crystal  symmetry  functional  elongation of the equilibrium crystal habit  flatness of the Wulff polyhedron  ⟨γ⟩_Wulff [J m⁻²]  E_f of a 5 nm nanoparticle [eV atom⁻¹]  sphericity of the Wulff shape
V5Cr  Cmmm  DFT (r2SCAN)  1  1  2.592  0.279  0.96